First-principles data

We ran RPBE ΔSCF on r²SCAN+rVV10 geometries on a C atom (bonded to 3 H and C) of intact adsorbed BuPO3H2 on clean Mo(110) (coverage = 0.65/nm2) (remark: not checked against measurements) and found that its core-level C 1s binding-energy shift (relative to C bonded to 3 H and C in gaseous BuPO3H2, after adding the adsorbate-free surface's work function) is -1.37 eV.
When gaseous IrMeF3 (name: trifluoro(methyl)iridium) is calculated with G0W0@ωB97X-D3(BJ)//ωB97X-D3(BJ) (remark: not checked against measurements; a ground state's spin is unsure), the BE of occupied level 1 (levels counted from the highest, degeneracies grouped) is 11.1 eV, the BE of occupied level 2 (levels counted from the highest, degeneracies grouped) is 11.2 eV, the BE of occupied level 3 (levels counted from the highest, degeneracies grouped) is 12.0 eV, the BE of occupied level 4 (levels counted from the highest, degeneracies grouped) is 12.2 eV, the BE of occupied level 5 (levels counted from the highest, degeneracies grouped) is 12.4 eV and the BE of occupied level 6 (levels counted from the highest, degeneracies grouped) is 13.2 eV.
We ran r²SCAN+rVV10 on a gain peak (mostly the scissor of BH2 bonded to two Si) in the infrared difference spectrum (after less before, reacting groups only, field normal to the surface, 20 cm-1 line width) of the step BH3(g) → BH2* + H* (at neighbouring atoms of two dimers in one row (bare Si and bare Si)) on Si(001)-(2×1) slab with the remaining surface sites passivated by hydrogen (cell area 2.4 nm²) (remark: not checked against measurements; the product may have lower forms) and found that its increase in infrared intensity per cell (equivalent single line of the same height) is 7.0 km/mol.
When the aqueous cleavage of the Si-N bond of Si(NHSiH3)2(NH2)-NH2 (a cluster model of silicon nitride) by HF with H3PO4 (3 further explicit waters, etchant at 1 mol/L, its parts already together, associative path) is calculated with LC-ωPBE-D3(BJ)/SMD//B3LYP-D4 (remark: this method missed its lab check; the change with temperature is unreliable; ωB97M-V's Si-N barriers are far below those from measured etch rates), the log10 of the reaction rate per bond in 1/s from the Eyring equation at 80 °C with the preassociated etchant complex at 1 M is 6.4 and the log10 of the reaction rate per bond in 1/s from the Eyring equation at 160 °C with the preassociated etchant complex at 1 M is 8.0.
When monolayer PbGeSSe in the SnS structure (Ge, S above, Pb, Se below) (off-centring reoriented along the zigzag axis, fixed polar-form cell) is calculated with PBEsol (remark: not checked against measurements), the energy measured from that of the polar phase is 178.48 meV per 4-atom cell.
When O incorporated interstitially just under the mixed Si–Ti termination of TiSi(210) (axes b < c < a, the most weakly bound atom of an adsorbed layer of 5.1 O atoms/nm² (5 per cell), with the others left on the surface, most stable site up to 2.15 Å deep) is calculated with BEEF-vdW on rescaled rev-vdW-DF2 geometries (remark: the same calculation in rev-vdW-DF2 missed its lab check on pure metals), the ΔE vs. O(ads) is 1.38 eV.
When the vacancy–N complex (V_Sc–N_O) in bixbyite scandia (charge +1, C1 symmetry, local vibrational mode: the 2nd highest of 2, an asymmetric O-N-O stretch) is calculated with r2SCAN (remark: its lab check passed, but had no case like this), the change in harmonic vibrational frequency on ¹⁵N labelling of the ¹⁴N atom of the defect is -15.7 cm⁻¹.
When Sc on C's site in Si2CN4 in Aea2 is calculated with HSE06 (remark: this charge state isn't settled), the nearest-neighbour distance dNN of Sc (neighbour: N), charge +3 is 2.06 Å, the Sc dopant offset from the lattice site at q = +3 is 2.64 Å, the nearest-neighbour distance dNN of Sc (neighbour: N), charge +2 is 2.05 Å, the Sc dopant offset from the lattice site at q = +2 is 2.40 Å, the nearest-neighbour distance dNN of Sc (neighbour: N), charge +1 is 1.99 Å and the Sc dopant offset from the lattice site at q = +1 is 2.28 Å.